* ordered SrTe0.5S0.5 [No. 123]: vdW-DF3-opt1 atomic volume 32 Å³/atom
* CdNi2Si2 [No. 139]: r2SCAN meta-GGA computed band gap E_g 0.0 eV